| compound | theory | distance to the closest Mo atom at the transition state for the easiest surface hop [Å] | hTS of the easiest hop (zero at the clean surface's outermost atom) [Å] | Bader charge at the transition state for the most favourable hop [e] | absolute Hirshfeld spin moment of the adatom at the saddle point of the easiest hop [μ_B] |
|---|---|---|---|---|---|
| Ti/Mo(110) (single adatom, 3% biaxial tensile strain) | r2SCAN+rVV10 | 2.46 | 1.93 | 0.74 | 1.14 |